Calculated properties

| Formula | Space group | System | Functional | Remark | Result |
|---|---|---|---|---|---|
| rutile germania | P42/mnm, No. 136 | Cd_Ge, in its lowest form at each charge | r2SCAN meta-GGA | the supercell may bias an open shell's anisotropy; not checked against measurements | strain derivative of the formation energy in charge state 0 under tensile biaxial strain in the (001) plane -148 meV/%; strain derivative of the defect formation energy under uniaxial tension along [100], charge state 0 -39 meV/% |
| monoclinic hafnia | P21/c, No. 14 | nearest-neighbor Ca_Hf–Cu_i pair, in its lowest form at each charge | r2SCAN meta-GGA | the supercell may bias an open shell's anisotropy; not checked against measurements | strain derivative of the formation energy in charge state 0 under tensile biaxial strain in the (001) plane -226 meV/%; strain derivative of the defect formation energy under uniaxial tension along [100], charge state 0 -134 meV/% |
| ordered Hf0.5Zr0.5O2 | Pc, No. 7 | nearest-neighbor Sc_Hf–Ta_Hf pair, an ordered alloy, in its lowest form at each charge | HSE06 hybrid DFT | the supercell may bias an open shell's anisotropy; not checked against measurements | change in formation energy per unit tensile biaxial strain in the (001) plane for charge state +1 with the Fermi level at the valence band maximum 68 meV/%; dE_f/dε (uniaxial stress ∥ [100], tensile ε > 0, q = +1, E_F = E_VBM) 9 meV/% |
| alpha-aluminum oxide | - | nearest-neighbor Y_Al–Y_Al pair, in its lowest form at each charge | HSE06 hybrid DFT | the supercell may bias an open shell's anisotropy; not checked against measurements | change in formation energy per unit tensile biaxial strain in the (001) plane for charge state +1 with the Fermi level at the valence band maximum -759 meV/%; strain derivative of the defect formation energy for uniaxial stress along [100] (tensile strain positive), charge state +1, E_F at the VBM, minimum over defect orientations -302 meV/%; strain coefficient of the formation energy (tension positive) for uniaxial loading along [100] with free lateral relaxation, most positive over orientations, charge +1, Fermi level at E_V -246 meV/% |
| beta-gallium(III) oxide | C2/m, No. 12 | nearest-neighbor Fe_Ga–Sn_Ga pair, in its lowest form at each charge | r2SCAN meta-GGA | the supercell may bias an open shell's anisotropy; not checked against measurements | change in formation energy per unit tensile biaxial strain in the (001) plane for charge state +1 with the Fermi level at the valence band maximum -127 meV/%; dE_f/dε (uniaxial stress ∥ [100], tensile ε > 0, q = +1, E_F = E_VBM) -20 meV/% |
| magnesium oxide (MgO) | Fm-3m, No. 225 | Ni_Mg, in its lowest form at each charge | HSE06 hybrid DFT | the supercell may bias an open shell's anisotropy; not checked against measurements | min. slope of formation energy vs. (001) biaxial tensile strain across orientational variants of the defect, q = -1, E_F = VBM -104 meV/%; largest (most positive) strain derivative of the formation energy among defect orientations, (001) biaxial tension, charge state -1, Fermi level at the valence band maximum -13 meV/%; strain derivative of the defect formation energy for uniaxial stress along [110] (tensile strain positive), charge state -1, E_F at the VBM, minimum over defect orientations -50 meV/%; strain coefficient of the formation energy (tension positive) for uniaxial loading along [110] with free lateral relaxation, most positive over orientations, charge -1, Fermi level at E_V -6 meV/% |
| rhombohedral LaAlO3 | R-3c | Hf on Al's site next to Sr on La's site, in its lowest form at each charge | HSE06 hybrid DFT | rough, as the host's stress is far from linear; the supercell may bias an open shell's anisotropy; not checked against measurements | change in formation energy per unit tensile biaxial strain in the (001) plane for charge state +1 with the Fermi level at the valence band maximum -334 meV/%; strain derivative of the defect formation energy for uniaxial stress along [100] (tensile strain positive), charge state +1, E_F at the VBM, minimum over defect orientations -110 meV/%; strain coefficient of the formation energy (tension positive) for uniaxial loading along [100] with free lateral relaxation, most positive over orientations, charge +1, Fermi level at E_V -45 meV/% |
| ZrSiO4 | I41/amd | Al on Si's site next to F on O's site, in its lowest form at each charge | r2SCAN meta-GGA | the supercell may bias an open shell's anisotropy; not checked against measurements | change in formation energy per unit tensile biaxial strain in the (001) plane for charge state -1 with the Fermi level at the valence band maximum -127 meV/%; strain derivative of the defect formation energy for uniaxial stress along [100] (tensile strain positive), charge state -1, E_F at the VBM, minimum over defect orientations -82 meV/%; strain coefficient of the formation energy (tension positive) for uniaxial loading along [100] with free lateral relaxation, most positive over orientations, charge -1, Fermi level at E_V -39 meV/% |
| fluorite calcium fluoride | - | nearest-neighbor O_F–O_F pair, in its lowest form at each charge | HSE06 hybrid DFT | the supercell may bias an open shell's anisotropy; not checked against measurements | min. slope of formation energy vs. (001) biaxial tensile strain across orientational variants of the defect, q = +2, E_F = VBM -128 meV/%; largest (most positive) strain derivative of the formation energy among defect orientations, (001) biaxial tension, charge state +2, Fermi level at the valence band maximum -121 meV/%; strain derivative of the defect formation energy for uniaxial stress along [110] (tensile strain positive), charge state +2, E_F at the VBM, minimum over defect orientations -77 meV/%; strain coefficient of the formation energy (tension positive) for uniaxial loading along [110] with free lateral relaxation, most positive over orientations, charge +2, Fermi level at E_V 11 meV/% |
| alpha-quartz silica | P3221, No. 154 | nearest-neighbor C_Si–Zr_Si pair, in its lowest form at each charge | HSE06 hybrid DFT | the supercell may bias an open shell's anisotropy; not checked against measurements | change in formation energy per unit tensile biaxial strain in the (001) plane for charge state +1 with the Fermi level at the valence band maximum -95 meV/%; strain derivative of the defect formation energy for uniaxial stress along [100] (tensile strain positive), charge state +1, E_F at the VBM, minimum over defect orientations -52 meV/%; strain coefficient of the formation energy (tension positive) for uniaxial loading along [100] with free lateral relaxation, most positive over orientations, charge +1, Fermi level at E_V -34 meV/% |
| cubic scandia | - | nearest-neighbor Al_Sc–Va_O pair, in its lowest form at each charge | DD-r²SCAN | the supercell may bias an open shell's anisotropy; not checked against measurements | min. slope of formation energy vs. (001) biaxial tensile strain across orientational variants of the defect, q = +1, E_F = VBM 68 meV/%; largest (most positive) strain derivative of the formation energy among defect orientations, (001) biaxial tension, charge state +1, Fermi level at the valence band maximum 120 meV/%; strain derivative of the defect formation energy for uniaxial stress along [110] (tensile strain positive), charge state +1, E_F at the VBM, minimum over defect orientations 17 meV/%; strain coefficient of the formation energy (tension positive) for uniaxial loading along [110] with free lateral relaxation, most positive over orientations, charge +1, Fermi level at E_V 69 meV/% |